Calculated properties

crystal & symmetry & functional & mean Bader basin volume (Cm) [Å³] & mean Bader basin volume (Se) [Å³] & mean Bader basin volume (Cl) [Å³] & mean Bader basin volume (O) [Å³] \\
\hline
Cm5O4(SeO3)2Cl3 & C2/m & r²SCAN & 17.5 & 15.2 & 31.5 & 13.6 \\